* monolayer AlInSe2Te in the α-In2Se3 structure (bottom to top: Se-Al-Te-In-Se), E(AbCaB) − E(polar, fourfold metal below), AbCaB with sixfold metals and centred middle anion on its own relaxed lattice: DFT-PBEsol (remark: not checked against measurements; rough, as the gap is nearly or fully closed; the gap closes away from the polar form, so it's sensitive to the k-mesh; the polar form is unstable) energy relative to the polar phase -177.56 meV per 5-atom cell
* (2×2)-O/Ru(0001) (0.25 ML, hcp hollow), O atom (in a molecule with no bond to the surface; bonded to C and Si) of intact adsorbed SiMe3(OEt), adsorption density 0.99 nm⁻²: r2SCAN ΔSCF on r2SCAN+rVV10 geometries (remark: not checked against measurements) core-level O 1s binding-energy shift (relative to O bonded to C and Si in gaseous SiMe3(OEt), after adding the adsorbate-free surface's work function) -0.38 eV, initial-state part of the O 1s shift (relative to O bonded to C and Si in gaseous SiMe3(OEt), after adding the adsorbate-free surface's work function) 1.52 eV, final-state (screening) part of the O 1s shift (relative to O bonded to C and Si in gaseous SiMe3(OEt), after adding the adsorbate-free surface's work function) -1.90 eV
* bare Mo(110), band of the rock of CH3 bonded to C (mixed with the C-C stretch of CH3 bonded to C; the 3rd highest in wavenumber of 8 such; 2 modes per cell) at the reacting site after the step SiH3(NiPr2) → SiH3* + NiPr2*, 1.1 nm² cell: r2SCAN+rVV10 (remark: the product may have lower forms) share of the assigned vibration in the band 62 %
* wurtzite AlN, arsenic atom occupying an aluminum lattice site (As(Al)), charge state -1, 1 unpaired electron, free-carrier scattering neglected, defect concentration 1 × 10²⁰ cm⁻³: PBEsol (partly with r2SCAN force constants) + T-matrix and Boltzmann transport (remark: the same calculation in r2SCAN missed its lab check on dopants that give free carriers; the defect's scattering is probably a little low; leaves out scattering by the defect's spin or reorientation; from a small supercell, whose images affect the defect strongly) mean phonon relaxation rate due to defect scattering at 2 THz 5.3 ns⁻¹, mean phonon relaxation rate due to defect scattering at 3 THz 260 ns⁻¹, mean phonon relaxation rate due to defect scattering at 4 THz 220 ns⁻¹, mean phonon relaxation rate due to defect scattering at 6 THz 150 ns⁻¹, mean phonon relaxation rate due to defect scattering at 8 THz 150 ns⁻¹, mean phonon relaxation rate due to defect scattering at 12 THz 130 ns⁻¹
* transition state for the gas-phase protolysis reaction TaF5 + HBr → TaBrF4 + HF, singlet pathway: ωB97X-D3(BJ) d(H–F) of the forming bond 1.24 angstrom, MBO of the forming H–F bond 0.35
* charge-compensated Al/Si co-doped polar orthorhombic HfO2 (Pca2_1) with Al on 12.5% and Si on 6.25% of cation sites and vacancies on 3.12% of O sites, σ = 0, one Hf26Al4Si2O62 SQS supercell, coherent polarization reversal with polar/spacer layer exchange: r2SCAN+rVV10 (remark: not checked against measurements; includes an atom's hop to another site) transition-state energy for polarization switching, relative to the initial polar state 86.6 meV per formula unit, energy of the switched state relative to the initial state, with the dopant sites unchanged -24.0 meV per formula unit, P_sp (half the switching charge along c) 39.6 μC cm⁻²
* monoclinic ZrO2 in P21/c, C on O's site next to Hf on Zr's site, charge +1, spin 1/2, on the O site with 3 Zr at a mean 2.09 Å, about C1 symmetry, nucleus: Zr with 7 O at 2.07 to 2.25 Å, 3.06 Å from the atom with the most spin: DD-PBE0 on HSE06 geometries e²qQ/h (⁹¹Zr) -36.0 MHz, Voronoi atomic spin population ρ 0.011 electrons
* hexagonal GaN, ruthenium atom occupying a gallium lattice site (Ru(Ga)), charge +2, spin 1/2, about Cs symmetry, nucleus: Ga with 4 N at 1.93 to 2.03 Å, 3.26 Å from the atom with the most spin: DD-PBE0 on HSE06 geometries (remark: the isotropic part lacks core polarization) isotropic hyperfine parameter a(⁶⁹Ga) 11.0 MHz, b(⁶⁹Ga) (axial hf term, A∥ = a + 2b) 6.51 MHz